Simulation summary

According to r²SCAN+rVV10, NaGe3N4 in Aea2 has a formation energy of -0.32 eV per atom.

At the r²SCAN+rVV10 level, delta3-MoN shows a formation energy of -0.59 eV per atom. As measured, MoN (phase not stated) has a formation enthalpy of -70 kJ/mol.

At the HSE level, Ca3Al2Sb4 in Pnnm shows a formation energy of -0.80 eV per atom.

At the r²SCAN level, SnMgP<sub>2</sub> in P-4m2 shows a formation energy of -0.40 eV per atom.

At the r²SCAN level, Mg<sub>3</sub>YSi<sub>4</sub> in Amm2 shows a formation energy of -0.17 eV per atom.

At the r²SCAN level, VAcO<sub>4</sub> in Pnma shows a formation energy of -3.28 eV per atom.

According to r²SCAN+rVV10, NaDyS2 in R-3m has a formation energy of -2.16 eV per atom.

According to r²SCAN, Mg2CoH6 in Fm-3m has a formation energy of -0.24 eV per atom.

According to r²SCAN, W<sub>3</sub>Ta<sub>2</sub>Si<sub>10</sub> in C2/m has a formation energy of -0.34 eV per atom.

According to r²SCAN+rVV10, Sn<sub>2</sub>Au<sub>3</sub> in R-3m has a formation energy of -0.06 eV per atom.

According to r²SCAN, Al<sub>3</sub>CuNa<sub>2</sub>Se<sub>6</sub> in C2/c has a formation energy of -1.07 eV per atom.

At the rev-vdW-DF2 level, SnMgBa in P4/nmm shows a formation energy of -0.64 eV per atom.

At the HSE level, Be<sub>2</sub>SeS in P3m1 shows a formation energy of -1.04 eV per atom.

According to r²SCAN+rVV10, Li6Zn2In4Ga8Se12S5 in P-3m1 has a formation energy of -0.87 eV per atom.

According to rev-vdW-DF2, chalcopyrite InLiTe<sub>2</sub> has a formation energy of -0.60 eV per atom.

At the r²SCAN+rVV10 level, Mg3HgPo4 in I-42m shows a formation energy of -0.54 eV per atom.

At the HSE level, Ga<sub>2</sub>CdLi<sub>2</sub>O<sub>5</sub> in C222 shows a formation energy of -1.85 eV per atom.

At the r²SCAN level, CaTa2S4 in Pnnm shows a formation energy of -1.57 eV per atom.

According to r²SCAN, CdYLa<sub>6</sub> in R32 has a formation energy of -0.07 eV per atom.

At the r²SCAN level, BiCdMgBaSb in P3m1 shows a formation energy of -0.76 eV per atom.

According to r²SCAN, Ge<sub>2</sub>Mo<sub>2</sub>N<sub>5</sub> in R3m has a formation energy of -0.32 eV per atom.

According to r²SCAN, MoTi<sub>3</sub>C<sub>4</sub> in Cmmm has a formation energy of -0.77 eV per atom.

According to r²SCAN, GaBe<sub>2</sub>Ni<sub>2</sub> in I4/mmm has a formation energy of -0.32 eV per atom.

At the r²SCAN+rVV10 level, CsW2O6 in Fd-3m shows a formation energy of -2.38 eV per atom.